Simulation summary

[r2SCAN meta-GGA] La6Zn5Sb (lanthanum zinc antimonide) (space group Cmmm): free-carrier plasma frequency = 2.28 eV, rms band velocity at the Fermi level = 2.53 ×10⁵ m/s, ρ0 × λ = 28.2 ×10⁻¹⁶ Ω m², lowest plasma frequency ωp = 2.17 eV, highest plasma frequency ωp in any direction = 2.38 eV, product of resistivity and electron mean free path along the most favourable axis = 23.7 ×10⁻¹⁶ Ω m²